DFT (r2SCAN) gives rhombohedral Ni$_{3}$Pd$_{4}$ (R-3m) a total magnetic moment per atom of 0.00 μB per atom. DFT (r2SCAN) gives Pr3GaSe2 (C2/m) (remark: 4f moments left out) a total magnetic moment per atom of 0.00 μB per atom. DFT (r2SCAN) gives monoclinic Mg$_{3}$ZnGa$_{3}$ (C2/m) a total magnetic moment per atom of 0.00 μB per atom. HSEsol gives orthorhombic Cs$_{2}$Te$_{5}$ (Cmcm) a total magnetic moment per atom of 0.00 μB per atom. DFT (r2SCAN) gives rhombohedral Ti$_{5}$VFe$_{4}$ (R-3m) (remark: the magnetic order is undecided) a total magnetic moment per atom of 0.27 μB per atom. r²SCAN+rVV10 gives orthorhombic BaZnCl$_{4}$ (Pbcn) a total magnetic moment per atom of 0.00 μB per atom. DFT (r2SCAN) gives tetragonal Cu$_{2}$HgGeTe$_{4}$ (I-4) a total magnetic moment per atom of 0.00 μB per atom. DFT (r2SCAN) gives La2SnO (Cmcm) a total magnetic moment per atom of 0.00 μB per atom. DFT (r2SCAN) predicts that CdZn4Se4S (I-4) has a total magnetic moment per atom of 0.00 μB per atom. r²SCAN+rVV10 gives orthorhombic Ac$_{3}$Mg$_{2}$Zn$_{9}$ (Immm) a total magnetic moment per atom of 0.00 μB per atom. DFT (r2SCAN) gives tetragonal FeCo$_{4}$Ni$_{8}$ (I4/m) a total magnetic moment per atom of 1.24 μB per atom. DFT (r2SCAN) predicts that monoclinic Sc$_{5}$N$_{4}$ (C2/m) has a total magnetic moment per atom of 0.00 μB per atom. DFT (r2SCAN) predicts that monoclinic ZrWO$_{4}$ (P2/c) has a total magnetic moment per atom of 0.00 μB per atom. DFT (r2SCAN) gives monoclinic Er$_{2}$Si$_{2}$O$_{7}$ (erbium disilicate) (P2$_{1}$/c) (remark: 4f moments left out) a total magnetic moment per atom of 0.00 μB per atom. r²SCAN+rVV10 gives PtIrTe3 (R-3m) a total magnetic moment per atom of 0.00 μB per atom. r²SCAN+rVV10 predicts that Y5AgTe4 (I4/m) has a total magnetic moment per atom of 0.00 μB per atom. r²SCAN+rVV10 gives rhombohedral Rb$_{2}$TiTeO$_{6}$ (R3) a total magnetic moment per atom of 0.00 μB per atom. r²SCAN+U gives quadruple perovskite YMn₃Al₄O₁₂ a total magnetic moment per atom of 0.00 μB per atom. DFT (r2SCAN) gives B1 Dy1 Ru2 (Pnma) (remark: 4f moments left out) a total magnetic moment per atom of 0.00 μB per atom. DFT (r2SCAN) predicts that tetragonal Y$_{2}$Ru$_{5}$Ga$_{9}$ (I4/mmm) has a total magnetic moment per atom of 0.00 μB per atom. DFT (r2SCAN) gives O4 Pd2 Pr1 (I4₁/a) (remark: 4f moments left out; the magnetic order is undecided) a total magnetic moment per atom of 0.04 μB per atom. hybrid DFT (HSE06) predicts that tetragonal CuGa$_{2}$AsS$_{2}$ (I-4m2) has a total magnetic moment per atom of 0.00 μB per atom. DFT (r2SCAN) gives tetragonal MnRhGe$_{4}$ (I4/mcm) a total magnetic moment per atom of 0.00 μB per atom. r²SCAN+rVV10 predicts that NiAs-type scandium monotelluride has a total magnetic moment per atom of 0.00 μB per atom. DFT (PBEsol) gives orthorhombic Ni$_{2}$AlGe$_{3}$ (C222$_{1}$) a total magnetic moment per atom of 0.00 μB per atom. DFT (r2SCAN) gives trigonal LaAl$_{2}$Si$_{2}$ (P-3m1) a total magnetic moment per atom of 0.00 μB per atom. optB86b-vdW predicts that cubic Zr$_{4}$ON$_{3}$ (Pm-3m) has a total magnetic moment per atom of 0.00 μB per atom. hybrid DFT (HSE06) predicts that orthorhombic CuAlTeS (I2$_{1}$2$_{1}$2$_{1}$) has a total magnetic moment per atom of 0.00 μB per atom. DFT (r2SCAN) predicts that A15 Mo$_{3}$Sn has a total magnetic moment per atom of 0.00 μB per atom. r²SCANh predicts that sillenite Bi$_{12}$ZrO$_{20}$ has a total magnetic moment per atom of 0.00 μB per atom. DFT (r2SCAN) predicts that monoclinic ordered Cs$_{0.5}$Li$_{1.5}$Te (C2/m) has a total magnetic moment per atom of 0.00 μB per atom. DFT (r2SCAN) predicts that orthorhombic Sr$_{4}$GaSn$_{3}$ (Amm2) has a total magnetic moment per atom of 0.00 μB per atom.